Calculations on polar orthorhombic (Pca21) ZrO2 with Sc on 9.38% of the cation sites and V on 9.38% of the cation sites (stress-free, one quasi-random Zr26Sc3V3O64 cell, single domain, axis 1 the long one and 3 along the polarization as counted from fluorite) with HSE06 (remark: not checked against measurements) yield a piezoelectric coefficient d$_{31}$ of -3.5 pm/V, a piezoelectric coefficient d$_{32}$ of -1.7 pm/V, a piezoelectric coefficient d$_{15}$ of -26.2 pm/V and a piezoelectric coefficient d$_{24}$ of -6.2 pm/V. With r2SCAN, we obtain for polar orthorhombic (Pca21) ZrO2 with Y on 12.5% of the cation sites and compensating vacancies on 3.12% of the O sites, with the dopants filling adjacent cation planes in turn, normal to the polar phase's b axis (stress-free, Zr28Y4O62 cell, single domain, axis 1 the long one and 3 along the polarization as counted from fluorite) (remark: not checked against measurements; the polar phase is strongly distorted) a piezoelectric coefficient d$_{31}$ of -0.8 pm/V, a piezoelectric coefficient d$_{32}$ of -2.6 pm/V, a piezoelectric coefficient d$_{15}$ of 0.0 pm/V and a piezoelectric coefficient d$_{24}$ of 12.7 pm/V. With HSE06, we obtain for wurtzite AlN doped with 45.8% Sc on the cation sites (0 GPa, Al$_{26}$Sc$_{22}$N$_{48}$ quasirandom supercell, single configuration, one polar domain) (remark: uncertain, as one strain is very soft) a piezoelectric coefficient d$_{31}$ of -23.5 pm/V and a piezoelectric coefficient d$_{15}$ of -1.5 pm/V. With LDA, we obtain for wurtzite GaN with Hf on 18.8% of the cation sites and compensating vacancies on 6.25% of the cation sites (stress-free, one quasi-random Ga36Hf9N48 cell, single domain) (remark: the same calculation in r2SCAN+rVV10 missed its lab check) a piezoelectric coefficient d$_{31}$ of -4.1 pm/V and a piezoelectric coefficient d$_{15}$ of -4.2 pm/V. With PBEsol, we obtain for Pca2₁ ZrO$_{2}$ with Ga on 12.5% and Ta on 12.5% of the cation sites (zero stress, single Zr$_{24}$Ga$_{4}$Ta$_{4}$O$_{64}$ SQS, single domain, axis 1 ∥ long axis, axis 3 ∥ P (fluorite reference)) (remark: not checked against measurements; linear only in small strains) a piezoelectric coefficient d$_{31}$ of -12.7 pm/V, a piezoelectric coefficient d$_{32}$ of -5.0 pm/V, a piezoelectric coefficient d$_{15}$ of -9.0 pm/V and a piezoelectric coefficient d$_{24}$ of 14.5 pm/V.